Calculated properties

θ-Al₂O₃, N_O-V_O associate, charge 0, spin 1/2, on the O site with 3 Al at a mean 1.83 Å and the O site with 4 Al at a mean 1.93 Å, about Cs symmetry, nucleus: O with 3 Al at 1.76 to 1.88 Å, 3.19 Å from the atom with the most spin, mean of 2 alike by r2SCAN on HSE06 geometries (remark: this charge is never the stable one) -> quadrupole coupling eQVzz/h of ¹⁷O 2.63 MHz, net spin on the atom (in its Voronoi cell) 0.029 electrons
monoclinic HfO₂, Mg_Hf-W_Hf associate, charge -2, spin 1, about C1 symmetry, nucleus: O with 2 Hf at 2.04 to 2.09 Å and 1 W at 2.06 Å, 2.06 Å from the atom with the most spin by r2SCAN on HSE06 geometries -> quadrupole coupling eQVzz/h of ¹⁷O -2.69 MHz, net spin on the atom (in its Voronoi cell) 0.085 electrons
m-ZrO₂, Ga_Zr-N_O associate, charge -1, spin 1/2, on the O site with 3 Zr at a mean 2.09 Å, about C1 symmetry, nucleus: O with 1 Ga at 1.93 Å and 2 Zr at 2.01 to 2.13 Å, 2.82 Å from the atom with the most spin by r2SCAN on HSE06 geometries (remark: this charge is never the stable one) -> quadrupole coupling eQVzz/h of ¹⁷O -1.81 MHz, net spin on the atom (in its Voronoi cell) 0.012 electrons
beta-Ga₂O₃ (space group #12), Ca_Ga-Cl_O associate, charge +1, spin 1/2, on the O site with 3 Ga at a mean 1.91 Å and the Ga site with 6 O at a mean 2.00 Å, about C1 symmetry, nucleus: O with 2 Ga at 1.91 to 2.07 Å and 1 Ca at 2.36 Å, with the most spin by r2SCAN on HSE06 geometries -> quadrupole coupling eQVzz/h of ¹⁷O -11.5 MHz, net spin on the atom (in its Voronoi cell) 0.738 electrons